Calculated properties

Crystal; Space group; Case; Method; Remark; Result; measured
YAlO3; Pnma; C substituting for O (5-fold site), 1 in 24; HSE06 hybrid DFT; -; "lattice constant a 5.368 Å; lattice constant b 7.371 Å; lattice constant c 5.194 Å; mean distance from the doped site to its 2 nearest neighbours 1.997 Å; change in volume per atom 1.443 %"; -
tetragonal LiGaI4; I-4, #82; Al on the Ga site, 1/5 substitution; HSE06 hybrid DFT; -; "lattice constant a 6.796 Å; lattice constant c 11.32 Å; mean distance from the doped site to its 4 nearest neighbours 2.551 Å; change in volume per atom 1.465 %"; -
Rh2Pd; P-3m1; Au substituting for Pd, 1 in 9; r2SCAN meta-GGA; -; "lattice constant a 2.717 Å; lattice constant c 6.666 Å; mean distance from the doped site to its 12 nearest neighbours 2.752 Å; change in volume per atom 0.677 %"; -
monoclinic GaSi3C3N; Pm, #6; -; r2SCAN meta-GGA; -; "lattice constant a 5.072 Å; lattice constant b 3.092 Å; lattice constant c 5.364 Å"; -
famatinite-type Cu3AsSe4; -; P on the Se site, 1/16 substitution; r2SCAN meta-GGA; -; "lattice constant a 5.535 Å; lattice constant c 11.04 Å; mean distance from the doped site to its 4 nearest neighbours 2.245 Å; change in volume per atom -1.264 %"; -
monoclinic In4Al2NP5; Pm, #6; Si on the Al site (site 2 of 2), 1/4 substitution; r2SCAN meta-GGA; -; "lattice constant a 6.862 Å; lattice constant b 3.970 Å; lattice constant c 9.695 Å; mean distance from the doped site to its 4 nearest neighbours 2.322 Å; change in volume per atom -0.177 %"; -
monoclinic Y3Sc2AlN6; Cm, #8; P on the N site (next to 2 Al and 4 Y), with 8.33% phosphorus; r2SCAN meta-GGA; -; "lattice constant a 15.12 Å; lattice constant b 3.314 Å; lattice constant c 6.612 Å; mean distance from the doped site to its 6 nearest neighbours 2.595 Å; change in volume per atom 6.352 %"; -
trigonal Zn2ScAs2; P-3m1, #164; -; r2SCAN meta-GGA; -; "lattice constant a 4.133 Å; lattice constant c 6.394 Å; density 5.714 g/cm³; mean distance to the nearest neighbour 2.556 Å; mean distance from Zn to its 4 nearest neighbours 2.501 Å"; -
orthorhombic Rb2VCl3F; Immm, #71; -; HSE06 hybrid DFT; not the ground state; "lattice constant a 4.228 Å; lattice constant b 5.100 Å; lattice constant c 16.70 Å; density 3.203 g/cm³; mean distance to the nearest neighbour 2.616 Å; shortest distance between two atoms 2.114 Å"; -
6H-ZnS; -; Mo on the Zn site (site 1 of 3), 1/18 substitution; r2SCAN meta-GGA; -; "lattice constant a 3.811 Å; lattice constant c 18.73 Å; mean distance from the doped site to its 4 nearest neighbours 2.355 Å; change in volume per atom 0.486 %"; -
ZrSnS2Te2; P3m1; Bi substituting for Sn (next to 6 S), 1 in 8; r2SCAN+D3(BJ); -; "lattice constant a 3.858 Å; lattice constant c 25.43 Å; mean distance from the doped site to its 6 nearest neighbours 2.790 Å; change in volume per atom 0.366 %"; -
orthorhombic HfBi3; Cmcm, #63; -; r2SCAN meta-GGA; -; "lattice constant a 4.141 Å; lattice constant b 10.81 Å; lattice constant c 10.04 Å; density 11.91 g/cm³; mean distance to the nearest neighbour 3.076 Å; mean distance from Bi to its 3 nearest neighbours 3.123 Å"; -
D019 Ti3Sn; -; Pb on the Sn site, 1/6 substitution; r2SCAN meta-GGA; -; "lattice constant a 5.898 Å; lattice constant c 4.759 Å; mean distance from the doped site to its 12 nearest neighbours 2.972 Å; change in volume per atom 0.515 %"; -
trigonal CaPdIn; P31m, #157; Au on the Pd site (next to 3 Ca and 6 In), 1/9 substitution; r2SCAN meta-GGA; -; "lattice constant a 7.546 Å; lattice constant c 4.144 Å; mean distance from the doped site to its 9 nearest neighbours 2.945 Å; change in volume per atom 0.762 %"; -
monoclinic HfTa5W6; C2/m, #12; -; r2SCAN meta-GGA; -; "lattice constant a 7.937 Å; lattice constant b 13.75 Å; lattice constant c 4.583 Å"; -
hexagonal HfMoN2; P-6m2, #187; W on the Hf site, with 25% tungsten; r2SCAN meta-GGA; -; "lattice constant a 3.583 Å; lattice constant c 4.409 Å; mean distance from the doped site to its 5 nearest neighbours 2.075 Å; change in volume per atom -1.892 %"; -
monoclinic TaNb7As3P5; C2, #5; Mo on the Nb site (site 2 of 4), 1/14 substitution; r2SCAN meta-GGA; -; "lattice constant a 10.66 Å; lattice constant b 11.52 Å; lattice constant c 4.779 Å; mean distance from the doped site to its 6 nearest neighbours 2.539 Å; change in volume per atom -0.639 %"; -
Cu3Au-type PtNi3; -; Si on the Ni site, 1/24 substitution; DFT (PBEsol); -; "lattice constant a 3.601 Å; mean distance from the doped site to its 12 nearest neighbours 2.541 Å; change in volume per atom -0.010 %"; -
tetragonal Ag4Cu; P4/mmm, #123; Mg on the Ag site (site 5 of 5), with 12.5% magnesium; r2SCAN meta-GGA; doubtful: the k-mesh, or the interpolation on it, may be too coarse; "lattice constant a 2.886 Å; lattice constant c 19.53 Å"; -
tetragonal Sr2CuO2ClBr; I4mm, #107; -; r2SCAN meta-GGA; -; "lattice constant a 3.960 Å; lattice constant c 16.89 Å"; -
cubic Rb2CdNiF6; Fm-3m, #225; -; r2SCAN meta-GGA; not the ground state; lattice constant a 8.463 Å; -
orthorhombic Ta5Al3; Cmmm, #65; -; r2SCAN meta-GGA; -; "lattice constant a 8.548 Å; lattice constant b 8.700 Å; lattice constant c 3.660 Å"; -
hexagonal Hf2S; P63/mmc, #194; -; r2SCAN meta-GGA; -; "lattice constant a 3.382 Å; lattice constant c 11.74 Å"; a = 3.374, c = 11.788 Å (hexagonal)
trigonal Hf4Sb2AsP; P-3m1, #164; -; r2SCAN meta-GGA; -; "lattice constant a 3.852 Å; lattice constant c 13.13 Å"; -